First-principles data

Crystal & Case & Theory & Remark & Thermochemical threshold at 0 K [eV] \\
\hline
gas-phase ion-pair formation e⁻ + nBuSH → CH3CH2CH2CH2S⁺ (rearranged) + H⁻ + e⁻ & parent molecule: 1-butanethiol & r2SCAN-D4//ωB97X-D3(BJ) & not checked against measurements & 9.03 \\
gas-phase ion-pair formation e⁻ + HfI(NMe2) → Hf(NMe2)⁺ + I⁻ + e⁻ & - & PBE0-D3(BJ)//ωB97X-D3(BJ) & not checked against measurements & 6.65 \\